Ti-Ta-Sn compound Ti$_{2}$TaSn in Cmcm
functional: r2SCAN+DMFT at 600 K with a fixed double counting, paramagnetic
DMFT gap in the paramagnetic phase: 0.0 eV
ratio of the DMFT effective mass to the band mass: 1.15
electronic specific heat coefficient γ per formula unit from dynamical mean-field theory: 8.5 mJ/(mol K²)
equal-time local moment from DMFT: 1.612 μB
long-time local moment from DMFT: 0.13 μB

zircon ErVO$_{4}$
functional: DFT-HSE06
remark: 4f levels left out
calculated bandgap: 4.48 eV

SrLa$_{2}$Y$_{2}$O$_{7}$ (strontium lanthanum yttrium oxide) in Cmcm
functional: DFT-HSE06
calculated bandgap: 5.32 eV

Mg-Co-Zn compound MgCoZn in P4$_{1}$22
functional: DFT-r2SCAN
largest site-resolved magnetic moment: 1.68 μB
J$_{s}$: 0.00 T
unsigned degree of spin polarisation at E$_{F}$: 0.00 %
energy gain of the FM state over the most stable alternative spin configuration: -9 meV per magnetic atom

SrB2C2 in I4/mcm
functional: AFQMC on cohesion (with the RPA's size correction)
AFQMC cohesive energy: 6.09 eV/atom
ratio of the correlation contribution to the total cohesive energy: 28 %

Mo-Ir compound Mo$_{3}$Ir in Pm$\bar{3}$n, (310) face
functional: DFT (LDA)
work function φ: 4.72 eV

Pd3Cu5 in Im-3m, (100) surface
functional: DFT-r2SCAN
E$_{surf}$: 1.83 J/m^2

K6MnS4 in P63mc, (11-20) surface
functional: DFT-r2SCAN
E$_{surf}$: 0.32 J/m^2

Ca$_{5}$O$_{4}$(OH)$_{2}$ in P$\bar{3}$m1
functional: diffusion Monte Carlo on cohesion (with LDA's fixed nodes)
DMC cohesive energy: 5.12 eV/atom

In$_{3}$CrO$_{6}$ (indium chromium oxide) in R$\bar{3}$, (21$\bar{3}$1) face
functional: DFT-r2SCAN
E$_{surf}$: 1.40 J/m^2

Sr2YNbO6 in P21/c
functional: DFT-r2SCAN
crystal density: 5.34 g/cm3
decomposition energy ΔE$_{d}$ (compound minus competing phases): -34 meV/atom
E$_{coh}$ per atom: 6.51 eV/atom

MnPd3Zn12 in P4/mmm
functional: DFT-PBEsol
G-modulus: 45 GPa
elastic modulus (E): 122 GPa